Calculated properties

reactant complex of the gas-phase abstraction Ti(CH3CH(CH3)O)4 + OH → Ti(CH3CH(CH2)O)(CH3CH(CH3)O)3 + H2O, S = 1/2 / r²SCAN-D4//ωB97X-D3(BJ) (remark: not checked against measurements) / enthalpy at 298 K relative to the separated reactants: -84.6 kJ/mol